DFT results

- amorphous InGaZnO4 with 6.9 OH per nm², C atom (bonded to 3 H and N; one of 8 alike) of intact adsorbed Hf(NMe2)4, coverage 0.86 per nm²: PBEsol ΔSCF on r2SCAN+rVV10 geometries (remark: not checked against measurements; one small patch, and a learned potential made the glass; the surface is metastable, as it has a lower form) core-level C 1s binding-energy shift (relative to C bonded to 3 H and N in gaseous Hf(NMe2)4) -0.46 eV